rev-vdW-DF2 predicts that hexagonal AlS (aluminium monosulfide) (space group P-62c, No. 190) has a density of 2.18 g/cm³ and a ΔE vs. competing phases of 29 meV atom⁻¹.